With r²SCAN, we obtain for CeCu2Si2(100) surface [I4/mmm] (8.1-Å-thick slab) a mean nearest-neighbor separation of 2.482 Å, a z_max − z_min of the slab's atomic positions of 6.216 Å and a minimum atomic pair distance r_min of 2.315 Å.
Calculations on Pb2SnS3(100) surface [Immm] (4.1-Å-thick slab) with TASK yield a calculated band gap E_g of 2.62 eV.
With rSCAN, we obtain for Zn2HgBiI3 [Pm] (remark: doubtful: it includes the strain energy of another functional's geometry) an energy of mixing ΔE_mix (reference states: Hg3BiI3 and Zn3BiI3, both in space group Pm) of -5.467 meV per atom.
With HSE, we obtain for MgBe2Zn2S5(11-20) surface [R3m] (7.3-Å-thick slab) an E_surf of 0.39 J/m².
Calculations on Sn3Pb5S2Se4Te2 [I4/mmm] with GGA-PBEsol (remark: doubtful: the cell and its end members may not have kept one structure) yield an energy of mixing ΔE_mix (reference states: Sn4SSe2Te and Pb4SSe2Te, both in space group P4/mmm) of 8.904 meV per atom.
Calculations on the (100) surface of Au5Ag4 [I4/mmm] (17.3 Å film) with GGA-PBEsol yield a work function Φ of 4.83 eV.
With r²SCAN, we obtain for P substituting for C in Ta3Al2C [P4132] (1 in 4) (remark: doubtful) a substitution energy of 0.85 eV.
With HSE, we obtain for a (11-20) slab of ZnCN2 (zinc carbodiimide) [R-3m] (9.7-Å-thick slab) a valence band maximum below the vacuum level of 6.25 eV.